Simulation summary

1. Li2Pb2Mg2O5 in P-3m1, no. 164: MACE-MPA-0 (machine-learned potential) bulk modulus 101 GPa
2. Au in I4/mmm, no. 139: r2SCAN bulk modulus 154 GPa; vs measured: Au (fcc, Fm-3m): bulk modulus = 173.2 GPa (293 K)
3. TaCu in P4/mmm, no. 123: PBE+rVV10L bulk modulus 182 GPa
4. B2 NiTi in Pm-3m: PBEsol bulk modulus 174 GPa; vs measured: bulk modulus = 140 GPa (B2)
5. TaCd3 in Pm-3m, no. 221: PET-OMat-S (machine-learned potential) bulk modulus 99 GPa
6. zinc-blende SiGe: Tersoff (force field) bulk modulus 86 GPa
7. Pd2Ni2GeSi3 in Pm: SevenNet-l3i5 (machine-learned potential) bulk modulus 150 GPa
8. zinc-blende InP in F-43m: PBE bulk modulus 59 GPa; vs measured: bulk modulus = 72.47 GPa
9. Zr2VRu3Si3 in Amm2: SevenNet-0 (machine-learned potential) bulk modulus 185 GPa
10. SiSn in P6_3mc, no. 186: PBEsol bulk modulus 62 GPa
11. trigonal Te: MACE-MPA-0 (machine-learned potential) (remark: doubtful: it relaxed to a cell whose proportions differ from the given one's by over 8%) bulk modulus 42 GPa; vs measured: bulk modulus = 23 GPa (measurement temperature between 1 and 300 K)
12. Ga4As3P in P-43m, no. 215: PBEsol bulk modulus 73 GPa